Calculated properties

Formula  Theory  Eu spin moment [μB]  experiment
rock salt europium(II) selenide  AM05  6.72  ordered moment 6.96 μB (NaCl type, for Eu, extrapolated to 0 K)